DFT (r2SCAN) gives hexagonal Rh3PrB2 (P6/mmm) a TCR at 300 K of 0.37 % per K, an electrical resistivity at 77 K of 6.3 uOhm cm, a lowest 8 nm nanowire resistivity among the three axes at 300 K of 20 uOhm cm, a current-weighted average electron MFP ⟨ℓ⟩ at 300 K of 3.7 nm, a Drude lifetime τ_D at T = 300 K of 5.4 fs and an electron thermal conductivity k_e at 300 K (WF law) of 20 W m-1 K-1.